DFT (PBEsol) predicts that MnAu<sub>5</sub>Sb [P4/mmm, tetragonal] has a formation energy of 0.0 eV/atom. HSE06 hybrid DFT predicts that Re<sub>5</sub>Fe<sub>3</sub> [Cmmm, orthorhombic] (remark: doubtful: it includes the strain energy of another functional's geometry) has a formation energy of 0.7 eV/atom. DFT (PBEsol) predicts that Zr4MnCu [P4/mmm] has a formation energy of -0.1 eV/atom. DFT-LDA gives C<sub>18</sub>H<sub>12</sub>AuS<sub>12</sub> [P-1, triclinic] (remark: doubtful: it includes the strain energy of another functional's geometry) a formation energy of 0.1 eV/atom.